{"compound": "cubic Ir", "space_group": "Fm-3m", "system": "brittle cleavage along a (111) sheet of Si solutes occupying Ir lattice sites, 3.91 Si per nm² or 1 per 4 primitive cells of the plane, neutral cell, cut between atomic planes 2.22 Å apart", "method": "PBEsol on rescaled r²SCAN geometries", "remark": "the same calculation in r2SCAN missed its lab check", "change in the relaxed work of separation per Si atom (its segregation energy from the crystal to the new surface, negative if it embrittles) [eV]": -0.63, "relative change in the relaxed work of separation (from the pure crystal's) [%]": -7.5}
{"compound": "cubic ZrN", "space_group": "Fm-3m", "system": "substitutional F on the N site at the coherent (111) twin boundary with the mirror plane on the cation layer", "method": "r²SCAN", "Bader charge of F (on the site nearest the fault plane) [e]": -0.92, "distance from F to its nearest atom (on the site nearest the fault plane) [Å]": 2.403, "Bader charge of F (far from the fault) [e]": -0.93, "distance from F to its nearest atom (far from the fault) [Å]": 2.478, "relaxation volume (far from the fault) [Å³]": 4.2}
{"compound": "hexagonal TaN", "space_group": "P-6m2", "system": "diffusion of interstitial Fe", "method": "r²SCAN", "Bader charge of Fe (in the lowest state) [e]": -0.39, "magnetic moment of Fe (in the lowest state) [μB]": 0, "relaxation volume (in the lowest state) [Å³]": 14.0, "shortest Fe-N distance (in the lowest state) [Å]": 1.86, "shortest Fe-Ta distance (in the lowest state) [Å]": 2.25}
{"compound": "rutile TiO2", "space_group": "P42/mnm", "system": "Re on Ti's site, charge 0, spin 3/2, about D2h symmetry, nucleus: Ti with 6 O at 1.92 to 2.00 Å, 2.99 Å from the atom with the most spin, mean of 2 alike", "method": "HSE06", "net spin on the atom (in its Voronoi cell) [electrons]": 0.022, "net s spin on the atom (in its PAW sphere) [electrons]": 0.002, "net p spin on the atom (in its PAW sphere) [electrons]": 0.001, "net d spin on the atom (in its PAW sphere) [electrons]": 0.020}
{"compound": "amorphous InGaZnO_x (In/Ga/Zn molar ratio 1/3/2)", "system": "In atom (with a share of the trapped electrons; neighbours O at 2.28, 2.30, 2.31 and 2.40 Å; nearest metal Ga at 2.81 Å; 3.18 Å from the defect) at interstitial H (charge -1; as a hydroxyl; nearest metals Zn at 2.7 Å, Ga at 2.7 Å, Ga at 2.9 Å, In at 2.9 Å and Ga at 3.2 Å)", "method": "r²SCAN ΔSCF", "remark": "not checked against measurements; a learned potential made the glass; metals trap two of the electrons, and in HSE06 such forms are almost never as stable as charge +1; without the cell's charged background, about 0.2 eV higher per unit of positive charge", "core-level In 3d binding-energy shift (relative to its element's mean in the defect-free film) [eV]": -0.34}
{"compound": "atomic Si adsorbed on Co/Si-terminated CoSi(100) precovered with 13.7 Si per nm²", "system": "1.17 nm² cell", "method": "r²SCAN+rVV10//rev-vdW-DF2", "remark": "the same calculation in rev-vdW-DF2 missed its lab check on clean surfaces; the surface itself rearranges; the slab's lower magnetic state isn't used", "formation energy (against SiH4(g) and H2(g)) [eV]": 0.27, "change in adsorption energy from the clean surface (positive if weaker) [eV]": 0.53}
{"compound": "Ge interstitial in amorphous SiBCN with an H content of 8%", "system": "mean over cells' lowest sites", "method": "r²SCAN", "remark": "not checked against measurements; the glass is a bond-switching model; the guest binds to a flaw of the glass in some cells; charge or spin leaves the guest in some cells; a charge between them is left out, as it didn't stay on the guest; inside a band", "transition level above valence band (+4/+2) [eV]": -0.83}
{"compound": "wurtzite ZnO", "space_group": "P63mc", "system": "Os dopant on a Zn site, charge +3, spin 1/2, about Cs symmetry, nucleus: Zn with 3 O at 1.89 to 1.97 Å, 3.11 Å from the atom with the most spin", "method": "r²SCAN on HSE06 geometries", "quadrupole coupling eQVzz/h of ⁶⁷Zn [MHz]": 51.9, "net spin on the atom (in its Voronoi cell) [electrons]": 0.011}